r2SCAN gives ZnHfSiO5 (C2/c) a ⟨d_NN⟩ (Zn site, 5-fold coordination) of 2.181 angstrom.